Calculated properties

crystal & case & functional & remark & E_t − E_v (0/-1), a-Al2O3 [eV] & E_t − E_v (-1/-2), a-Al2O3 [eV] \\
\hline
near-interfacial O_i defect in an a-Al2O3/a-SiO2 stack & at a depth of 2.0 Å in amorphous Al2O3 from interface 1, bonded to 1 Al + 1 O for q = +1 and to 3 Al for q = -2 & HISS & one site in one model; a metastable level in HSE06; includes a wider rearrangement of the stack; not converged with the cell's size; its depth differs with its charge; the same calculation in HSE06 missed its lab check & 2.32 & 2.04 \\